crystal	case	method	remark	initial-state part of the Ge 3d5/2 shift (relative to the substrate's own line) [eV]	final-state (screening) part of the Ge 3d5/2 shift (relative to the substrate's own line) [eV]
dimerized (100) surface of Si0.5Ge0.5 with (2×1) periodicity and one hydrogen atom adsorbed on each dimer atom	surface Ge atom (bonded to 2 Ge; 0.4 Å above the adsorbate-free surface's top heavy atom) beside intact adsorbed CH2, θ = 0.82 nm⁻²	r2SCAN ΔSCF on r2SCAN+rVV10 geometries	one random arrangement of the alloy; partly dissociated, with a bond stretched by over 18%; a 3p hole stands in for the 3d one; at best metastable, as a reacted form is lower; a bond of the surface opens	0.13	-0.02